Computed values

InGaZnO4 in a low-density amorphous state at 5.53 g/cm³, Ga atom (neighbours O at 1.90, 1.93, 1.93 and 1.98 Å; H at 1.68 Å; nearest metal Zn at 3.03 Å; 1.68 Å from the defect) at an O vacancy holding one H (charge -1; as H on metal; the missing O was bonded to 2 In and 1 Ga; nearest metals In at 1.4 Å, In at 2.1 Å, Ga at 2.7 Å, Ga at 3.2 Å and Zn at 3.2 Å); r2SCAN ΔSCF (remark: not checked against measurements; a learned potential made the glass; it may ionize in a larger cell; metals trap two of the electrons, and in HSE06 such forms are almost never as stable as charge +1; without the cell's charged background, about 0.2 eV higher per unit of positive charge); gallium 2p core-level binding energy minus its mean value in the film without defects: -0.44 eV